Compound & System & Functional & Result \\
\hline
gas-phase TS for protolytic formation of Ni(PH2)Cl from NiCl2 and PH3 with release of HCl & triplet pathway & ωB97X-D3(BJ) & r(H–Cl) for the bond being formed 1.44 Å; Mayer bond order of the developing hydrogen–chlorine bond 0.62 \\
reactant complex of the gas-phase protolysis MoCp2Cl2 + CH3OH → Mo(CH3O)Cp2Cl + HCl & singlet state & ωB97X-D3(BJ) & r(H–Cl) for the bond made in the reaction 2.21 Å; Mayer bond order (MBO) of the H–Cl bond created during the reaction 0.13 \\
gas-phase TS for protolytic formation of WO(CH3CH2O)Cl3 from WOCl4 and CH3CH2OH with release of HCl & singlet pathway & ωB97X-D3(BJ) & r(H–Cl) for the bond being formed 1.50 Å; Mayer bond order of the developing hydrogen–chlorine bond 0.59 \\